DFT results

[r²SCAN ΔSCF] α-quartz silica, defect pair of an arsenic dopant on a silicon site and a sulfur dopant on an oxygen site, charge -1, atom: Si with 3 O at 1.61 to 1.63 Å and 1 S at 2.08 Å, 2.1 Å from the defect (remark: such values missed their lab check; the frozen core may make Si's shifts 10 to 20% too large): ΔEB(Si 2p) relative to the perfect crystal = -1.43 eV, Si 2p BE shift due to initial-state effects, relative to the perfect lattice = -0.92 eV, core-hole screening component of the silicon 2p XPS chemical shift vs. the defect-free crystal = -0.51 eV